Task: estimate the LAK on r2SCAN geometries result for an O atom (bonded to 2 In, 1 Ga and 1 Zn; 2.57 Å from the defect) at an O vacancy holding one H (charge +1; as H on metal; the missing O was bonded to 2 In, 1 Ga and 1 Zn; nearest metals Ga at 1.8 Å, In at 2.2 Å, In at 2.6 Å, Zn at 3.6 Å and Zn at 3.7 Å) in low-density amorphous InGaZnO4 (5.53 g/cm³) (remark: such values missed their lab check; a learned potential made the glass; includes a lasting rearrangement of the glass).
Answer: NQCC C_Q for ¹⁷O 3.19 MHz